PtSn2Bi2Se2 (C2/m) by r2SCAN+rVV10 -> mean Bader charge (Pt) -1.11 e, mean Bader charge (Sn) 0.61 e, mean Bader charge (Bi) 0.69 e, mean Bader charge (Se) -0.75 e
Ba₂Pd₄Sb₃P (No. 115) by r²SCAN -> mean Bader charge (Ba) 1.30 e, mean Bader charge (Pd) -0.50 e, mean Bader charge (Sb) -0.03 e, mean Bader charge (P) -0.50 e
intermetallic FeCo₂Ni₉ (No. 123) by r²SCAN -> mean Bader charge (Fe) 0.52 e, mean Bader charge (Co) 0.23 e, mean Bader charge (Ni) -0.11 e
intermetallic BaAg₂Ga₂ (No. 139) by r²SCAN -> mean Bader charge (Ba) 1.28 e, mean Bader charge (Ag) -0.46 e, mean Bader charge (Ga) -0.17 e
tin fluoride Sn₃F₈ (No. 14) by r2SCAN+rVV10 -> mean Bader charge (Sn) 2.06 e, mean Bader charge (F) -0.77 e
sodium scandium protactinium telluride Na₃Sc₂PaTe₆ (No. 12) by r2SCAN+rVV10 -> mean Bader charge (Na) 0.85 e, mean Bader charge (Sc) 1.66 e, mean Bader charge (Pa) 1.85 e, mean Bader charge (Te) -1.29 e
intermetallic ScMgAgAu (No. 216) by r²SCAN -> mean Bader charge (Sc) 1.61 e, mean Bader charge (Mg) 1.57 e, mean Bader charge (Ag) -1.17 e, mean Bader charge (Au) -2.01 e
intermetallic SrAu₃Al₃ (No. 59) by r²SCAN -> mean Bader charge (Sr) 1.41 e, mean Bader charge (Au) -2.14 e, mean Bader charge (Al) 1.67 e
potassium manganese molybdenum oxide KMnMo₂O₈ (No. 2) by r2SCAN+U -> mean Bader charge (K) 0.90 e, mean Bader charge (Mn) 1.94 e, mean Bader charge (Mo) 2.76 e, mean Bader charge (O) -1.05 e
ordered Hf₀.₅Ti₀.₅Rh (No. 123) by r²SCAN -> mean Bader charge (Hf) 1.60 e, mean Bader charge (Ti) 1.42 e, mean Bader charge (Rh) -1.51 e
intermetallic TaVCoPt (No. 47) by r²SCAN -> mean Bader charge (Ta) 1.08 e, mean Bader charge (V) 0.96 e, mean Bader charge (Co) -0.37 e, mean Bader charge (Pt) -1.67 e
intermetallic Mg₂Au₄AlSn (No. 166) by r²SCAN -> mean Bader charge (Mg) 1.65 e, mean Bader charge (Au) -1.35 e, mean Bader charge (Al) 1.81 e, mean Bader charge (Sn) 0.31 e
copper manganese chromium sulfide CuMn₃Cr₈S₁₆ (No. 160) by r²SCAN -> mean Bader charge (Cu) 0.63 e, mean Bader charge (Mn) 1.26 e, mean Bader charge (Cr) 1.41 e, mean Bader charge (S) -0.98 e
barium titanium fluoride BaTiF₆ (No. 166) by r²SCAN -> mean Bader charge (Ba) 1.79 e, mean Bader charge (Ti) 2.54 e, mean Bader charge (F) -0.72 e
intermetallic Ti₆PtZn (No. 200) by r²SCAN -> mean Bader charge (Ti) 0.75 e, mean Bader charge (Pt) -2.81 e, mean Bader charge (Zn) -1.68 e
Sr₂HgAsP (No. 36) by r2SCAN+rVV10 -> mean Bader charge (Sr) 1.43 e, mean Bader charge (Hg) -0.17 e, mean Bader charge (As) -1.40 e, mean Bader charge (P) -1.28 e
yttrium copper platinum oxide YCu₃Pt₄O₁₂ (No. 204) by r2SCAN+U -> mean Bader charge (Y) 2.29 e, mean Bader charge (Cu) 1.16 e, mean Bader charge (Pt) 1.57 e, mean Bader charge (O) -1.00 e
intermetallic TiNbMo₂ (No. 225) by r²SCAN -> mean Bader charge (Ti) 1.15 e, mean Bader charge (Nb) 0.42 e, mean Bader charge (Mo) -0.79 e
Li3NpPu2Te6 (C2/m) by r2SCAN+rVV10 -> mean Bader charge (Li) 0.91 e, mean Bader charge (Np) 1.66 e, mean Bader charge (Pu) 1.59 e, mean Bader charge (Te) -1.26 e
intermetallic VCrAl (No. 107) by r²SCAN -> mean Bader charge (V) 0.29 e, mean Bader charge (Cr) -0.51 e, mean Bader charge (Al) 0.22 e
CuCo₃(PO₄)₄ (No. 6) by r2SCAN+U -> mean Bader charge (Cu) 1.40 e, mean Bader charge (Co) 1.85 e, mean Bader charge (P) 3.87 e, mean Bader charge (O) -1.40 e
lanthanum gold oxide La₄Au₂O (No. 64) by r²SCAN -> mean Bader charge (La) 1.39 e, mean Bader charge (Au) -2.06 e, mean Bader charge (O) -1.45 e
FrAl(NH₂)₄ (No. 85) by r2SCAN+rVV10 -> mean Bader charge (Fr) 0.85 e, mean Bader charge (Al) 2.52 e, mean Bader charge (N) -1.57 e, mean Bader charge (H) 0.36 e
intermetallic Sc₃CoAg₂ (No. 65) by r²SCAN -> mean Bader charge (Sc) 1.50 e, mean Bader charge (Co) -1.58 e, mean Bader charge (Ag) -1.46 e
V₅SiC₂ (No. 140) by r²SCAN -> mean Bader charge (V) 0.99 e, mean Bader charge (Si) -1.63 e, mean Bader charge (C) -1.66 e
C4H11B10ClNO3Re (P1) by r2SCAN+rVV10 -> mean Bader charge (N) 0.06 e, mean Bader charge (H) -0.47 e, mean Bader charge (Re) 1.47 e, mean Bader charge (B) 0.89 e, mean Bader charge (C) -0.47 e, mean Bader charge (O) -0.88 e
rubidium sodium ruthenium oxide RbNaRu₂O₈ (No. 13) by r²SCAN -> mean Bader charge (Rb) 0.92 e, mean Bader charge (Na) 0.91 e, mean Bader charge (Ru) 2.26 e, mean Bader charge (O) -0.79 e
InZr₂(PO₄)₃ (No. 167) by r²SCAN -> mean Bader charge (In) 0.91 e, mean Bader charge (Zr) 2.83 e, mean Bader charge (P) 3.91 e, mean Bader charge (O) -1.53 e
Mg8PdIn2 (I4/mmm) by r²SCAN -> mean Bader charge (Mg) 1.36 e, mean Bader charge (Pd) -4.38 e, mean Bader charge (In) -3.24 e
calcium nickel boride CaNi₂B₂ (No. 15) by r²SCAN -> mean Bader charge (Ca) 1.39 e, mean Bader charge (Ni) -0.23 e, mean Bader charge (B) -0.47 e
stillwellite-type BaBPO₅ by r²SCAN -> mean Bader charge (Ba) 1.71 e, mean Bader charge (B) 2.45 e, mean Bader charge (P) 3.87 e, mean Bader charge (O) -1.60 e
intermetallic La₃MnFe₈ (No. 160) by r²SCAN -> mean Bader charge (La) 0.97 e, mean Bader charge (Mn) 0.27 e, mean Bader charge (Fe) -0.40 e